DFT results

With MACE-MPA-0 (machine-learned potential), we obtain for rhombohedral CuAu₃Mg₄ (#166) an elastic constant C44 of 24.72 GPa, a Poisson's ratio (Hill average) of 0.329, a longitudinal speed of sound in a polycrystal of 3.497 km/s, a transverse speed of sound in a polycrystal of 1.764 km/s and an elastic Debye temperature of 227.0 K. With PET-OMat-S (machine-learned potential), we obtain for hexagonal AlCuMg₂ (#194) an elastic constant C44 of 39.20 GPa, a Poisson's ratio (Hill average) of 0.249, a longitudinal speed of sound in a polycrystal of 6.023 km/s, a transverse speed of sound in a polycrystal of 3.483 km/s and an elastic Debye temperature of 442.9 K. Calculations on MgSc2Ir (P4/mmm) with PET-OMAD-S (machine-learned potential) (remark: doubtful: it relaxed to a cell whose proportions differ from the given one's by over 8%) yield an elastic constant C44 of 58.51 GPa, a Poisson's ratio (Hill average) of 0.310, a longitudinal speed of sound in a polycrystal of 3.938 km/s, a transverse speed of sound in a polycrystal of 2.068 km/s and an elastic Debye temperature of 254.9 K. Calculations on Y3PSe2 (P-3m1) with PET-OMat-S (machine-learned potential) yield an elastic constant C44 of 61.44 GPa, a Poisson's ratio (Hill average) of 0.272, a longitudinal speed of sound in a polycrystal of 4.923 km/s, a transverse speed of sound in a polycrystal of 2.756 km/s and an elastic Debye temperature of 318.3 K. With PET-OMAD-S (machine-learned potential), we obtain for tetragonal Ir₅W₄Mg (#123) an elastic constant C44 of 172.9 GPa, a Poisson's ratio (Hill average) of 0.264, a longitudinal speed of sound in a polycrystal of 4.872 km/s, a transverse speed of sound in a polycrystal of 2.759 km/s and an elastic Debye temperature of 372.1 K. Calculations on BaZnGe3 (I4mm) with PET-OMat-S (machine-learned potential) yield an elastic constant C44 of 25.23 GPa, a Poisson's ratio (Hill average) of 0.323, a longitudinal speed of sound in a polycrystal of 3.556 km/s, a transverse speed of sound in a polycrystal of 1.817 km/s and an elastic Debye temperature of 212.0 K. Calculations on hexagonal In₅PtY₃ (#189) with PET-OMat-S (machine-learned potential) yield an elastic constant C44 of 54.75 GPa, a Poisson's ratio (Hill average) of 0.258, a longitudinal speed of sound in a polycrystal of 3.917 km/s, a transverse speed of sound in a polycrystal of 2.237 km/s and an elastic Debye temperature of 255.0 K. With r²SCAN, we obtain for 9R perovskite barium metasilicate an elastic constant C44 of 76.50 GPa, a Poisson's ratio (Hill average) of 0.237, a longitudinal speed of sound in a polycrystal of 6.807 km/s, a transverse speed of sound in a polycrystal of 3.998 km/s and an elastic Debye temperature of 578.7 K.